First-principles data

crystal & space group & case & method & result \\
\hline
AgAlTe2 & R-3m & (11-20) surface, 6.1 Å film & PBE & near-Fermi-level density of states (DOS, window half-width ≈ 0.2 eV) 0.316 states/eV per atom \\
PbHCl & P63/mmc & (11-20) surface, 7.8 Å film & PBEsol & vertical distance between the film's topmost and bottommost nuclei 5.740 Å; shortest interatomic distance d_min 1.967 Å \\